{"compound": "triclinic Fe₇Ti₅O₁₈", "space_group": "P1, triclinic", "method": "r2SCAN+U", "volume [Å³/atom]": 10.5}
{"compound": "alpha-Ga₄GeO₈", "space_group": "C2/m, monoclinic", "method": "DFT-HSE06", "calculated band gap [eV]": 4.25}
{"compound": "scheelite-type KTcO₄", "method": "DFT-r2SCAN", "density [g/cm³]": 3.31, "energy above competing phases [meV/atom]": -157, "cohesive energy [eV/atom]": 4.93}
{"compound": "stannite Cu₂ZnSiTe₄", "space_group": "I4̄2m, tetragonal", "method": "DFT-HSE06", "calculated least direct gap [eV]": 1.11, "calculated band gap with spin-orbit coupling [eV]": 0.80, "experiment": "band gap = 1.47 eV (stannite, 300 K, direct)"}
{"compound": "orthorhombic GdPdZn₂", "space_group": "Cmcm, orthorhombic", "method": "DFT-r2SCAN", "volume [Å³/atom]": 18.4}
{"compound": "cubic Cs₂NaTlF₆", "space_group": "Fm3̄m, cubic", "method": "DFT-r2SCAN", "shear modulus [GPa]": 21, "Young's modulus [GPa]": 54}
{"compound": "PdAl2", "space_group": "Fm-3m", "method": "MS2", "calculated band gap [eV]": 0.00}
{"compound": "orthorhombic TiRuO₄", "space_group": "Cmmm, orthorhombic", "system": "(010) surface plane", "method": "DFT-r2SCAN", "surface energy [J/m2]": 0.88}